r²SCAN predicts that Si_{In}–O_{i} in bixbyite In2O3 (charge -1, C1 symmetry, local vibrational mode: the 6th highest of 6 found about its light atoms) (remark: its lab check passed, but had no case like this; further local modes may be missing; may lie within the host's longitudinal optical band) has an isotope shift of the harmonic wavenumber (³⁰Si in place of ²⁸Si at the defect's Si) of -0.6 cm-1, an isotope shift of the harmonic wavenumber (¹⁸O in place of ¹⁶O at the defect's O) of -5.3 cm-1 and an isotope shift of the harmonic wavenumber (¹⁸O in place of ¹⁶O at an O 2.48 Å from the defect's O) of -10.4 cm-1. HSE gives Sn_{C}–V_{C} in C in Fd-3m (charge +1, spin 1/2, about C2h symmetry, nucleus: C with 4 C at 1.52 to 1.55 Å, 2.41 Å from the atom with the most spin, mean of 4 alike) a principal ¹³C hyperfine value (smallest in size) of 6.68 MHz, a principal ¹³C hyperfine value (middle in size) of 6.74 MHz, a principal ¹³C hyperfine value (largest in size) of 14.1 MHz and a core-polarization part of the isotropic ¹³C hyperfine coupling of -2.37 MHz. DD-PBE0 on HSE06 geometries predicts that the Ni_{Al} defect in wurtzite AlN in P63mc (charge 0, spin 3/2, about C3v symmetry, nucleus: Ni with 4 N at 1.93 to 1.95 Å, part of the defect and with the most spin) (remark: transition-metal guests' couplings missed their lab check; much of the isotropic part may be the PAW potential's error; the orbital term is left out, and may be large) has an isotropic ⁶¹Ni hyperfine coupling a of 59.1 MHz. RPBE predicts that a single Pb adatom on the Fe(100) surface has a distance to the nearest Fe atom (at the easiest hop's saddle) of 2.72 Å, a height above the clean surface's outermost atom (at the easiest hop's saddle) of 2.42 Å, a Bader charge (at the easiest hop's saddle) of 0.03 e and a magnitude of its Hirshfeld spin moment (at the easiest hop's saddle) of 0.54 μB. r²SCAN predicts that Zn substituting for Ir at the Σ5 (310)[001] symmetric tilt grain boundary in CsCl-type IrAl (substituting for Ir 1.3 Å from the boundary plane, one solute atom per 0.85 nm²) (remark: not checked against measurements) has a segregation energy from a substitutional site in bulk IrAl (negative if bound) of -1.08 eV. GGA-PBEsol gives layered perovskite Sr5Ti4O13 (Ruddlesden-Popper) with 2 La and 2 Na in place of Sr for every 2 formula units (lowest arrangement found, stress-free, space group Cc, the ideal Ruddlesden-Popper cell's axes a ≤ b, single domain at 0 K and fixed strain) (remark: the same calculation in r2SCAN+rVV10 missed its lab check; the cell is polar, so this may be a frozen ferroelectric's response; its symmetry isn't settled) a permittivity between fields of ±1 MV/cm (along b) of 129, a polarization induced by 1 MV/cm (along b, in the stiffer sense) of 9.99 μC/cm², an energy density stored at 1 MV/cm (along b, in the stiffer sense) of 4.45 J/cm³, a polarization induced by 1 MV/cm (along b, in the softer sense) of 12.75 μC/cm² and an energy density stored at 1 MV/cm (along b, in the softer sense) of 5.25 J/cm³. GGA-PBEsol predicts that a single Co adatom on two layers of pseudomorphic Ru on Ir(111) (remark: not checked against measurements; the added element's arrangement is assumed) has a hopping diffusion barrier in the easiest direction of 0.364 eV. HSE predicts that the Os_{Ga} defect in β-Ga2O3 (charge +2, spin 3/2, on the Ga site with 6 O at a mean 2.00 Å, about Cs symmetry, nucleus: Os with 6 O at 1.92 to 2.00 Å, part of the defect and with the most spin) has a net spin on the atom (in its Voronoi cell) of 2.091 electrons, a net s spin on the atom (in its PAW sphere) of 0.114 electrons, a net p spin on the atom (in its PAW sphere) of 0.016 electrons, a net d spin on the atom (in its PAW sphere) of 2.116 electrons and a net f spin on the atom (in its PAW sphere) of -0.019 electrons. optB88-vdW on rev-vdW-DF2 geometries gives an ordered monolayer of the thiol C8H18S (R-SH → RS* + ½ H2, R = octyl) on bare Re(0001) substrate (grafting density 3.81 molecules/nm², 1 per simulation cell) (remark: not checked against measurements; noisy by about 0.05 eV) a work function of the uncoated surface of 5.26 eV. harmonic transition-state theory on r²SCAN+rVV10//rev-vdW-DF2 predicts that the dissociation of adsorbed NiCl2 into adsorbed NiCl and Cl on the H-covered, Si-terminated NiSi2(111) surface (7.8 H nm⁻²) (surface cell area 1.15 nm²) (remark: the same calculation in rev-vdW-DF2 missed its lab check on clean surfaces' barriers; the layer rearranges into a higher form than its reference, and a lower one may exist) has a log10 of the reaction probability per collision from the gas (300 °C, if the layer doesn't block it) of 0.0. r²SCAN gives a Zn atom (neighbours O at 1.88, 1.93 and 2.01 Å; nearest metal In at 2.66 Å; 1.86 Å from the defect) at an O vacancy holding one H (charge 0; as H on metal; the missing O was bonded to 2 In and 1 Zn; nearest metals Zn at 1.9 Å, In at 1.9 Å, In at 2.9 Å, In at 2.9 Å and Ga at 3.2 Å) in In-Ga-Zn oxide (amorphous, 4:2:3 metal atomic ratio) (remark: a learned potential made the glass; this form is never the stable one in HSE06) a net s spin on the atom (in its PAW sphere) of 0.040 electrons, a net p spin on the atom (in its PAW sphere) of 0.060 electrons and a net d spin on the atom (in its PAW sphere) of 0.017 electrons. rev-vdW-DF2 predicts that an ordered monolayer of the amine C4H11N (R-NH2 → RNH2*, R = butyl) on clean rutile GeO2(110) (grafting density 2.8 molecules/nm², 1 per simulation cell) (remark: sensitive to the slab's thickness) has a number of gauche bonds in the tails of 0 per cell, a mean number of bonds to the surface of 1 per molecule and a bond length from the molecule's N to the surface's Ge of 2.08 Å. RPBE//rev-vdW-DF2 predicts that the reaction MoH2(EtCp)2* → MoH2(EtCp)* + (EtCp)* on Mo(110) precovered with 9.1 CO per nm² (surface cell area 1.75 nm²) (remark: the barrier may be far too high, as the path may not begin at the reactant's lowest pose; the barrier may be far too high, as the top wasn't joined to the reactant; no saddle, as the path falls straight to the products) has an energy of the proposed path's top relative to the gas-phase reactant of 2.25 eV. r²SCAN on r²SCAN+rVV10 geometries gives intact adsorbed Pt(MeCp)Me3 on clean (0001) surface of β-Si3N4 (adsorbed at a surface density of 0.67 × 10¹⁴ per cm²) (remark: the surface is metastable, as it has a lower form; partly dissociated, with a bond stretched by over 18%; at best metastable, as a reacted form is lower) a shift of the vacuum level by the adsorbate (relative to the adsorbate-free surface) of -1.25 eV. DD-PBE0 on HSE06 geometries predicts that Ga on Al's site next to a vacancy of Al in α-Al2O3 in R-3c (charge -1, spin 1, about C1 symmetry, nucleus: Al with 6 O at 1.83 to 1.96 Å, 8.25 Å from the atom with the most spin) has a quadrupole coupling eQVzz/h of ²⁷Al of -1.98 MHz and a net spin on the atom (in its Voronoi cell) of -0.007 electrons. r²SCAN on r²SCAN+rVV10 geometries predicts that a C atom (bonded to H, C and Co, and to 3 Cu of the surface) of intact adsorbed dicobalt hexacarbonyl tert-butylacetylene on bare Cu(111) (coverage 0.67 per nm²) (remark: partly dissociated, with a bond stretched by over 18%) has a Bader charge of C (ground state) of -0.48 e, a Bader charge of C (with the core hole, counting its charge) of -1.21 e and an adsorbate's gain of Bader electrons with the core hole (which overstates the charge transfer) of 0.92. ωB97X-D3(BJ) predicts that the gas-phase reaction MoCp2 + cyclo[NHSiH2NHSiH2] → MoH(cyclo[NSiH2NHSiH2])Cp2 (second reactant: a molecular model of a silazane ring of two Si; surface modeled: silicon nitride) (remark: a structure keeps a stray imaginary mode) has an activation entropy at 298 K and 1 bar (from separated reactants, singlet path) of -192.0 J/(mol K) and a zero-point contribution to the activation enthalpy (from separated reactants, singlet path) of 1.1 kJ/mol. r²SCAN+rVV10 predicts that polar orthorhombic (Pca21) ZrO2 with Ge on 6.25% of the cation sites and Ti on 6.25% of the cation sites (no applied stress, one quasirandom Zr28Ge2Ti2O64 supercell, single-domain homogeneous reversal by way of the T phase (P4_2/nmc)) (remark: the polar phase is strongly distorted) has a mean travel of the anions relative to the cations of 0.389 Å and an effective charge of an anion over its travel of -1.93 e. LAK on r²SCAN geometries predicts that an O atom (bonded to 2 In, 1 Ga and 1 Zn; 3.67 Å from the defect) at interstitial H (charge -1; as a hydroxyl; nearest metals Zn at 2.7 Å, In at 2.7 Å, In at 3.1 Å, Zn at 3.2 Å and Ga at 3.3 Å) in amorphous In-Ga-Zn oxide (In:Ga:Zn = 1:4:1) (remark: such values missed their lab check; a learned potential made the glass; metals trap two of the electrons, and in HSE06 such forms are almost never as stable as charge +1) has a quadrupole coupling C_Q of ¹⁷O of -2.92 MHz. HSE06-D3(BJ)//r²SCAN+rVV10 predicts that the reaction Mn(THF)* + THF(g) → Mn(THF)2* at a top Mn atom (originally bonded to 5 Cl) on MnCl2(10-14) facet (1.58 nm² surface cell) (remark: not checked against measurements; a state may be metastable) has a reaction energy of the ligand's uptake of -0.44 eV. DD-PBE0 on r²SCAN geometries gives Ir_i in amorphous Sc2O3 (net charge +3, Fermi energy at midgap, cell average over ground-state sites) (remark: not checked against measurements; a learned potential made the glass) a solution energy (against a free Ir atom) of -3.37 eV. r²SCAN predicts that an O atom (bonded to 3 In; 3.01 Å from the defect) at an O vacancy with one H 3.7 Å away (charge -1; as H on metal; the missing O was bonded to 3 In; the metals nearest to the vacant site are In at 1.9 Å, In at 2.0 Å, In at 2.4 Å, In at 2.7 Å and Zn at 4.0 Å) in amorphous In-Zn oxide (In:Zn = 5:1) (remark: such values missed their lab check; a learned potential made the glass; the structure isn't a minimum in HSE06; it may ionize in a larger cell; metals trap two of the electrons, and in HSE06 such forms are almost never as stable as charge +1) has a quadrupole coupling C_Q of ¹⁷O of 4.29 MHz and a field-gradient asymmetry η of 0.22. r²SCAN+rVV10 predicts that a surface O atom (bonded to In and Zn, and to B of the adsorbate; 0.5 Å below the adsorbate-free surface's top heavy atom) beside the adsorbed product of the step O-H* + O-BCl2* → (O)2BCl* + HCl (earlier: BCl3 binds at O-H and loses Cl as HCl) on amorphous InGaZnO4 with 6.9 OH per nm² (coverage 0.86 per nm²) (remark: one small patch, and a learned potential made the glass; the surface is metastable, as it has a lower form; the product may have lower forms) has a bond length O-In of 2.15 Å, a bond length O-Zn of 2.25 Å and a bond length O-B (to the adsorbate) of 1.35 Å. LAK on r²SCAN geometries gives an O atom (bonded to 4 In; 3.75 Å from the defect) at interstitial H (charge +1; as a hydroxyl; nearest metals In at 2.6 Å, Zn at 2.6 Å, In at 2.6 Å, In at 2.7 Å and In at 3.2 Å) in amorphous In-Zn oxide (In:Zn = 1:1) (remark: such values missed their lab check; a learned potential made the glass) a quadrupole coupling C_Q of ¹⁷O of 2.25 MHz.